r2SCAN+rVV10 run on hydroxylated wz-ZnO ((10-10)) with surface densities of 3.0 terminal OH, 3.0 bridging OH and 3.0 H2O per nm², reaction O-H* + Zr(NMe2)4 → O-Zr(NMe2)3* + HNMe2 (first ligand exchange), 1.34 nm² slab cell (remark: the saddle covers only a later part of the step) finished: R(H-N) in the transition-state geometry, new bond = 1.05 Å, R(Zr-O) in the transition-state geometry, new bond = 3.27 Å, transition-state interatomic distance of the O–H bond broken in the reaction = 1.65 Å, transition-state interatomic distance of the Zr–N bond broken in the reaction = 2.33 Å, lower bound on the imaginary frequency of the transition state = 35 cm-1